DFT (LDA) run on LaY5Sb6 in C2/m, monoclinic, (010) slab, slab thickness = 19.6 Å finished: WF = 4.26 eV
vdW-DF-C09 run on Pb5HgSe6 in C2/m, monoclinic (remark: doubtful: it includes the strain energy of another functional's geometry) finished: formation energy = -0.54 eV per atom
DFT-PBEsol run on Y8O3N in C222, orthorhombic finished: volume = 19.6 Å3/atom
r2SCAN+SOC run on LaY2AlC in P2/m, monoclinic finished: density of states N(E) averaged over approximately EF ± 0.4 eV = 0.458 states/eV per atom
rVV10 run on Sc3Sb2Te, thin (010)-oriented layer, film thickness ~12 Å, {110}-oriented with respect to the parent cubic axes, Nb in place of the outermost Sb finished: WF = 3.84 eV
DFT-HSE06 run on Cs2CdAsH in P2_1/m, monoclinic finished: lattice parameter along the a axis = 7.824 Å, unit cell dimension b = 4.529 Å, c = 10.60 Å, density ρ = 4.272 g/cc, avg. NN distance rNN = 2.578 Å, lattice angle β of the conventional cell = 110.0 degrees
DFT-PBEsol run on Fe2Pt9Ag in P4/mmm, tetragonal finished: lattice parameter along the a axis = 3.886 Å, c = 11.64 Å
DFT-PBEsol run on Ga3BN3P in P3m1, trigonal, point defect B(P) (q = 0), 32-site supercell, all Δμ = 0 relative to the elemental phases (remark: doubtful) finished: E_form = 3.02 eV
DFT-r2SCAN run on silver thioarsenate (Ag3AsS4) in I-42m, tetragonal, point defect Sn(As), 1 out of 5 finished: lattice parameter along the a axis = 5.732 Å, c = 11.18 Å, doped-site bond distance d_avg, averaged over the 4 nearest neighbours = 2.412 Å, lattice volume change on a per-atom basis = 0.952 %
DFT (LDA) run on Pb2SnSSe2 in Imm2, orthorhombic (remark: doubtful: it includes the strain energy of another functional's geometry) finished: formation energy = -0.52 eV per atom
evGW0@r2SCAN run on MgPbF6 in R-3, rhombohedral (remark: doubtful) finished: calculated width of the largest electronic gap close to EF = 7.296 eV
HISS run on ordered CuIn1.5Ga0.5 in P-4m2, tetragonal, point defect Va(In) (q = 0) (site 2 of 3), supercell size: 24 atoms finished: density of states N(E) averaged over approximately EF ± 0.4 eV = 0.306 states/eV per atom
r2SCAN+rVV10 run on CaGe2P2 in R-3m, rhombohedral, point defect Sn(Ge), 1 out of 14 finished: substitutional energy = -0.16 eV
DFT (LDA) run on NaReF6 in Fm-3m, cubic, (001) slab, slab thickness = 4.2 Å (remark: doubtful: it includes the strain energy of another functional's geometry) finished: E_surf = 0.24 J m⁻²
DFT-r2SCAN run on Zr6PdIn in I4/mmm, (100) surface, 11.0 Å film finished: WF = 3.79 eV
DFT (LDA) run on Sc3GeS2 in P-3m1, trigonal, (11-20) slab, slab thickness = 7.4 Å finished: WF = 3.85 eV
DFT-PBEsol run on YSc3Pt4Ag4 in Cm, monoclinic finished: volume = 18.1 Å3/atom
r2SCAN+rVV10 run on Ba2BiTaO6 in C2/m, monoclinic, point defect Ge(Ta), 1 out of 4 (remark: doubtful) finished: net spin magnetisation per cell = 0.928 μB
DFT-r2SCAN run on BaGaSbF in P4/nmm, tetragonal, (100) slab, slab thickness = 7.2 Å finished: calculated band gap = 0.00 eV
DFT-r2SCAN run on TiTa3Mn8 in P3m1, trigonal (remark: doubtful) finished: density of states N(E) averaged over approximately EF ± 0.4 eV = 0.851 states/eV per atom, spin polarisation of the electronic states near the Fermi level = 18.27 %, maximum spin magnetic moment on a single atom = 2.305 μB
DFT-HSE06 run on Zr2ZnO in Cmcm finished: calculated band gap = 0.00 eV
DFT-r2SCAN run on LuWN3 in C2/c, monoclinic finished: CBM effective mass = 1.40 m₀
DFT-HSE06 run on nickel germanate (Ni2GeO4) in Fd-3m, cubic, point defect Sb(Ni), 1 out of 8 (remark: doubtful: the moment doesn't fit the electron count, so bands are partly filled on this k-mesh) finished: calculated width of the largest electronic gap close to EF = 1.864 eV, calculated ε(lowest unoccupied) − ε(highest occupied) = 0.000 eV, net spin magnetisation per cell = 13.25 μB, maximum spin magnetic moment on a single atom = 1.687 μB
HISS run on Fr2WOCl5 in I4mm, tetragonal, (100) slab, slab thickness = 14.3 Å (remark: doubtful: it includes the strain energy of another functional's geometry) finished: E_surf = 0.08 J m⁻²